DFT results

- Ruddlesden-Popper Ba2ZrO4 (space group I4/mmm), interstitial O: the study of a defect in DD-RSH-CAM (with r²SCAN's lattice and size correction) defect acceptor ionization energy EA − EV from DD-RSH-CAM 3.47 eV, DD-RSH-CAM energy separation between the deepest defect level and the nearer of the VBM and CBM 2.47 eV
- tetragonal AgGa₂AsSe₂ (space group I4̄m2, #119), Ag_Ga: the study of a defect in DD-RSH-CAM (with r²SCAN+rVV10's lattice and size correction) defect acceptor ionization energy EA − EV from DD-RSH-CAM 0.37 eV, DD-RSH-CAM energy separation between the deepest defect level and the nearer of the VBM and CBM 0.37 eV
- monoclinic Ga₂GeI₈ (space group C2/m, #12), Hᵢ: the study of a defect in DD-RSH-CAM (with r²SCAN+rVV10's lattice and size correction) defect acceptor ionization energy EA − EV from DD-RSH-CAM 1.71 eV, DD-RSH-CAM energy separation between the deepest defect level and the nearer of the VBM and CBM 1.54 eV, depth of the hydrogen interstitial donor level below the conduction band edge, from DD-RSH-CAM 1.54 eV, DD-RSH-CAM formation energy of H_i⁺ at the VBM referenced to H₂ gas 0.16 eV
- monoclinic SrAl₄O₇ (space group C2/c, #15), Na_Sr: the study of a defect in DD-RSH-CAM (with r²SCAN's lattice and size correction) defect acceptor ionization energy EA − EV from DD-RSH-CAM 2.67 eV, DD-RSH-CAM energy separation between the deepest defect level and the nearer of the VBM and CBM 2.67 eV
- triclinic K₂PbO₂ (space group P1̄, #2), Hᵢ: the study of a defect in DD-RSH-CAM (with r²SCAN+rVV10's lattice and size correction) defect acceptor ionization energy EA − EV from DD-RSH-CAM 3.19 eV, DD-RSH-CAM energy separation between the deepest defect level and the nearer of the VBM and CBM 1.06 eV, depth of the hydrogen interstitial donor level below the conduction band edge, from DD-RSH-CAM 1.06 eV, DD-RSH-CAM formation energy of H_i⁺ at the VBM referenced to H₂ gas -1.78 eV
- monoclinic AcSBr (space group P2₁/c, #14), V_S: the study of a defect in DD-RSH-CAM (with r²SCAN+rVV10's lattice and size correction) defect acceptor ionization energy EA − EV from DD-RSH-CAM 4.70 eV, DD-RSH-CAM energy separation between the deepest defect level and the nearer of the VBM and CBM 2.21 eV, anion vacancy donor level below the conduction band minimum (DD-RSH-CAM) 1.51 eV
- cubic Sc₄C₃ (space group I4̄3d, #220), B_C: a hydrogen-like model (on r²SCAN+rVV10's band mass) (remark: a hydrogen-like estimate) defect acceptor ionization energy EA − EV from DD-RSH-CAM 0.00 eV, DD-RSH-CAM energy separation between the deepest defect level and the nearer of the VBM and CBM 0.00 eV
- Ag2BeSnSe4 (space group I-42m), Be vacancy: the study of a defect in DD-RSH-CAM (with r²SCAN+rVV10's lattice and size correction) defect acceptor ionization energy EA − EV from DD-RSH-CAM 0.21 eV, DD-RSH-CAM energy separation between the deepest defect level and the nearer of the VBM and CBM 0.37 eV
- Ag2HgSiTe3Se (space group Cm), Hg vacancy: the study of a defect in DD-RSH-CAM (with r²SCAN+rVV10's lattice and size correction) defect acceptor ionization energy EA − EV from DD-RSH-CAM 0.05 eV, DD-RSH-CAM energy separation between the deepest defect level and the nearer of the VBM and CBM 0.34 eV